r2SCAN gives K2NiF4-type Ba$_2$ZrO$_4$ a net moment of 0.00 μB/atom.
AFQMC on the volume (with the RPA's size correction) gives O2 Te1 Y2 (#139) a bulk modulus by AFQMC of 88.3 GPa, a volume by AFQMC of 19.00 Å³ per atom and a correction by AFQMC to the volume of -1.0 %.
r2SCAN predicts that the (1-10) surface of Li3MnNb4O12 (P1) has a surface energy of 0.99 J/m2.
HSE06 predicts that Ag1 As1 Se1 (#62) has a bulk modulus in HSE06 of 45 GPa, a shear modulus in HSE06 of 14 GPa and a Young's modulus in HSE06 of 36.9 GPa.